{"formula": "the reaction CH3OH* → CH3O* + H* on Al/Ru-terminated RuAl(110)", "xc": "r2SCAN+rVV10//rev-vdW-DF2", "remark": "not checked against measurements; the slab's lower magnetic state isn't used", "reaction energy for separately adsorbed reactants and products [eV]": -1.05}
{"formula": "β-ZrF4 (-111) surface", "case": "ligand transfer F* + AlH(CH3)2 → H* + AlF(CH3)2, which hands H to a top Zr atom (originally bonded to 6 F), 1.80 nm² cell", "xc": "transition-state theory on rev-vdW-DF2//r2SCAN+rVV10", "remark": "r2SCAN+rVV10 missed its lab check on barriers; a higher saddle may lie on the way; a lower path may exist; the products lie above the transition state", "log10 of the rate constant (s⁻¹) from the adsorbed state at 150 °C": 6.7, "log10 of the rate constant (s⁻¹) from the adsorbed state at 250 °C": 7.9, "log10 of the rate constant (s⁻¹) from the adsorbed state at 350 °C": 8.8}